DFT results

| Formula | Space group | System | Method | Remark | Direction-averaged hole mass mh (harmonic mean) [m0] |
|---|---|---|---|---|---|
| lead aluminum bismuth oxide Pb2AlBiO6 | Fm-3m | at 4 gigapascals | GLLB-SC | doubtful: the differences between the cells may be largely numerical noise or rounding | 0.737 |
| sodium lanthanum hafnium oxide NaLaHf2O6 | Amm2 | at 6 gigapascals | DFT-PBE | - | 1.408 |
| ferroelectric LiNbO3 | R3c | -3% uniaxial strain along [1-100] | DFT (LDA) | - | 1.789 |
| indium oxychloride (InOCl) | Fddd | - | r2SCAN+D3(BJ)-ATM | doubtful: the gap is so narrow that the bands may be inverted | 0.379 |